First-principles data

Crystal  Case  Method  Remark  WF shift vs. uncoated substrate [eV]
clean rhodium (111) surface  ordered monolayer of the carboxylic acid C7HF5O2 (R-COOH → RCOO* + ½ H2, R = pentafluorophenyl), grafting density 3.22 molecules/nm², 2 per simulation cell  optB88-vdW on rev-vdW-DF2 geometries  this kind of calculation missed its lab check; such changes were mostly too negative; noisy by about 0.05 eV  0.04